Calculated properties

According to rev-vdW-DF2, the band of the Si-O stretch of OH bonded to Hf and Si (one mode per cell) at the reacting site before the step O-HfBr3* + H2O → O-HfBr2(OH)* + HBr (earlier: HfBr4 binds at O-H and loses Br as HBr) on α-cristobalite SiO2(101) slab bearing 4.9 single silanols (≡Si-OH) per square nanometer of surface (1.6 nm² cell) has a mean bond distance of the stretching bonds of 1.689 Å.